Calculated properties

A surface Cl atom (bonded to C of the adsorbate; 0.7 Å below the adsorbate-free surface's top heavy atom) beside reacted 3-hexyne (turned into C6H10Cl (with Cl from the slab, on Si)) on Si(100)-(2×1) with two Cl atoms per dimer, one at each end (adsorbate coverage of 0.85 per nm²) was studied in r2SCAN+rVV10 (remark: other products may be lower), where its chlorine–carbon bond distance to the adsorbate equals 1.76 angstrom.
A Cl atom (bonded to C; one of 4 alike) of gaseous carbon tetrachloride (CCl4) (gas phase, single molecule) was studied in r2SCAN+rVV10, where its internuclear distance of the chlorine-carbon bond equals 1.77 angstrom.